First-principles data

When rhombohedral BeCs4As2 (R-3m, #166) is calculated with HSE06 hybrid DFT, the electron effective mass m* is 0.30 m0. We ran DFT (PBEsol) on tetragonal Cu2LuLaO2Se2 (P4mm, #99) and found that its electron effective mass m* is 0.23 m0. When NaAsSe2 (R-3m) is calculated with vdW-DF-cx, the VRH shear modulus G is 26.33 GPa, the Young's modulus E in the Hill approximation is 65.00 GPa, the elastic constant C11 is 88.33 GPa, the elastic constant C12 is 21.17 GPa and the elastic constant C13 is 23.45 GPa. When Hg2Zn3Se4Te (R3m) (+1% biaxial strain in the (0001) plane, other dimensions held) is calculated with r2SCAN meta-GGA, the E_strained − E_unstrained is 1.989 meV/atom and the mean in-plane stress (negative in compression) is 1.176 GPa. When Cr6PdPtN2 (Fm-3m) (+6.75% shear strain between [001] and [110]) is calculated with r2SCAN+rVV10 (remark: doubtful), the E_strained − E_unstrained is -48.18 meV/atom and the tangential stress is 5.692 GPa. We ran DFT (PBEsol) on trigonal AlGaInAs3 (P3m1, #156) and found that its frequency of the lowest Γ-point optical mode (negative values denote imaginary frequencies) is 43.60 cm^-1. We ran MACE-MPA-0 (machine-learned potential) on rhombohedral Ag3K3P2 (R-3m, #166) and found that its formation energy is -0.32 eV atom⁻¹. We ran PET-OMAD-S (machine-learned potential) on tetragonal Ga3ZnY (I4mm, #107) and found that its frequency of the lowest Γ-point optical mode (negative values denote imaginary frequencies) is 32.71 cm^-1. We ran SevenNet-0 (machine-learned potential) on PbCdSn2Se4 (Pmmm) (+2.25% shear strain between [100] and [010]) and found that its E_strained − E_unstrained is 0.571 meV/atom and its tangential stress is 0.300 GPa. We ran r2SCAN meta-GGA on Ge5Sn (P-3m1) (remark: without LO-TO splitting) and found that its highest phonon wavenumber at q = 0 (without LO–TO splitting) is 281 cm^-1. When hexagonal HfLiNO (P-6m2, #187) is calculated with DFT-LDA, the atomic volume is 11.5 Å3/atom. When La3Se2SF3 (R32) (on the lattice of Y3Se2SF3) is calculated with DSH+SOC, the computed minimum direct band gap is 2.159 eV.